Computed values

Q: What does r2SCAN give for a neutral Si-on-Pt antisite (SiPt) (3-fold site) in Sr2Pt4Si3 (C2) (36 atoms/cell)?
A: The electronic DOS in a window of about ±0.4 eV centered on the Fermi energy is 0.482 states/eV per atom.

Q: What does r2SCAN give for WMoRu5Co (Amm2)?
A: The electronic DOS in a window of about ±0.4 eV centered on the Fermi energy is 0.868 states/eV per atom.

Task: estimate the BEEF-vdW result for Ti4FeCoIn2 (P-1).
Answer: electronic DOS in a window of about ±0.4 eV centered on the Fermi energy 0.907 states/eV per atom

Task: estimate the PBEsol result for a neutral Cu-on-Pt antisite in Co3PtCu4 (P2/m) (32-atom cell).
Answer: electronic DOS in a window of about ±0.4 eV centered on the Fermi energy 0.944 states/eV per atom, spin polarisation near the Fermi level -59.97 %, net spin magnetisation per cell 19.43 μ_B and largest single-site spin moment (m_max) 1.738 μ_B

Task: estimate the SOGGA result for a substitutional Cu impurity at the Fe site (CuFe) in Yb2FeS4 (I4_1/amd) (on 1 of 4 sublattice sites) (remark: 4f moments left out).
Answer: electronic DOS in a window of about ±0.4 eV centered on the Fermi energy 0.393 states/eV per atom, spin polarisation near the Fermi level -86.39 %, net spin magnetisation per cell 13 μ_B and largest single-site spin moment (m_max) 3.305 μ_B

Task: estimate the HSE06 result for a neutral vanadium vacancy (Vac_V) (site 1 of 5) in V11Mo (Immm) (24 atoms/cell).
Answer: electronic DOS in a window of about ±0.4 eV centered on the Fermi energy 1.077 states/eV per atom

Task: estimate the r2SCAN result for RuCo2Ni2Al5 (Cm).
Answer: electronic DOS in a window of about ±0.4 eV centered on the Fermi energy 0.262 states/eV per atom, spin polarisation near the Fermi level 21.21 % and largest single-site spin moment (m_max) 1.128 μ_B

Task: estimate the SOGGA result for a neutral Hf-on-Ti antisite (site 2 of 3) in HfTi5N6 (P4/mmm) (48-atom cell).
Answer: electronic DOS in a window of about ±0.4 eV centered on the Fermi energy 0.404 states/eV per atom

Q: What does PBEsol give for a neutral Ta-on-Cr antisite (TaCr) in Ta3Cr (P4/mmm) (32 atoms/cell)?
A: The electronic DOS in a window of about ±0.4 eV centered on the Fermi energy is 1.149 states/eV per atom.

Task: estimate the LDA result for Co3PdNi (Cmcm).
Answer: electronic DOS in a window of about ±0.4 eV centered on the Fermi energy 1.111 states/eV per atom, spin polarisation near the Fermi level -50.20 % and largest single-site spin moment (m_max) 1.689 μ_B

Task: estimate the HSE06 result for NbRu3Si2 (P4/mmm) (remark: doubtful).
Answer: electronic DOS in a window of about ±0.4 eV centered on the Fermi energy 0.378 states/eV per atom

Q: What does HSEsol give for a substitutional Sb impurity at the Si site (SbSi) in LaCu6Si2 (P4/mmm) (12.5% Sb doping)?
A: The electronic DOS in a window of about ±0.4 eV centered on the Fermi energy is 0.303 states/eV per atom.

Q: What does r2SCAN give for FeCo6Ni5 (Immm)?
A: The electronic DOS in a window of about ±0.4 eV centered on the Fermi energy is 0.873 states/eV per atom, the spin polarisation near the Fermi level is -69.53 %, the Voigt–Reuss–Hill shear modulus is 73.95 GPa, the E_Hill is 198.7 GPa, the largest single-site spin moment (m_max) is 2.986 μ_B and the ν_VRH is 0.344.

Q: What does N12 give for Ba2In3Ga4Sn (C222)?
A: The electronic DOS in a window of about ±0.4 eV centered on the Fermi energy is 0.343 states/eV per atom.

Q: What does HSE06 give for a substitutional Nb impurity at the Ta site (NbTa) (site 3 of 5) in Ta5W2CN6 (P3m1) (20% Nb doping)?
A: The electronic DOS in a window of about ±0.4 eV centered on the Fermi energy is 0.236 states/eV per atom.

Task: estimate the SOGGA11 result for a substitutional La impurity at the Sr site (LaSr) in SrPt2In2 (P2_1/m) (25% La doping).
Answer: electronic DOS in a window of about ±0.4 eV centered on the Fermi energy 0.486 states/eV per atom

Q: What does rev-vdW-DF2 give for Hf6CN (P-31c)?
A: The electronic DOS in a window of about ±0.4 eV centered on the Fermi energy is 0.751 states/eV per atom.

Task: estimate the r2SCAN result for a neutral Ag-on-Ga antisite (AgGa) (5-fold site) in Sr2AgZn4Ga3 (P-4m2) (30 atoms/cell).
Answer: electronic DOS in a window of about ±0.4 eV centered on the Fermi energy 0.378 states/eV per atom

Task: estimate the r2SCAN result for cubic palladium diselenide.
Answer: electronic DOS in a window of about ±0.4 eV centered on the Fermi energy 0.555 states/eV per atom

Task: estimate the r2SCAN+SOC result for WPt3 (Pmmn).
Answer: electronic DOS in a window of about ±0.4 eV centered on the Fermi energy 0.561 states/eV per atom

Q: What does GAM give for a substitutional Pd impurity at the Pt site (PdPt) in Sr5PtAg2 (P-1) (on 1 of 4 sublattice sites)?
A: The electronic DOS in a window of about ±0.4 eV centered on the Fermi energy is 0.660 states/eV per atom.

Task: estimate the PBEsol result for a substitutional Co impurity at the Fe site (CoFe) in FeNi5P (P4/mmm) (on 1 of 4 sublattice sites).
Answer: electronic DOS in a window of about ±0.4 eV centered on the Fermi energy 0.726 states/eV per atom, spin polarisation near the Fermi level -36.74 %, net spin magnetisation per cell 17.21 μ_B and largest single-site spin moment (m_max) 3.062 μ_B

Task: estimate the HSE06 result for a neutral Co vacancy (VCo) in Co2GaGe2 (P-3m1) (30 atoms/cell).
Answer: electronic DOS in a window of about ±0.4 eV centered on the Fermi energy 0.252 states/eV per atom

Q: What does HSE06 give for Co3Si (P6_3/mmc)?
A: The electronic DOS in a window of about ±0.4 eV centered on the Fermi energy is 0.494 states/eV per atom.